We ran phonons alone in r2SCAN, at 300 K on Y4GaGe3 in Pmm2 and found that its r2SCAN electron mean free path at 300 K, including any spin-orbit correction is 6.4 nm and its phonon contribution to the electrical resistivity at 300 K at the r2SCAN level, with any spin-orbit coupling (SOC) correction included is 32.81 uOhm cm.